First-principles data

the surface reaction MoH(ads) → Mo(ads) + H(ads) on Mo(110) was studied in rev-vdW-DF2, where its r(Mo···H) of the scissile bond in the transition structure equals 2.65 angstrom, its absolute value of the transition-state imaginary frequency, frozen slab equals 285 cm-1, its q_Bader(ads) at the TS equals -0.45 e and its ZPVE correction to the forward barrier height equals -0.03 eV.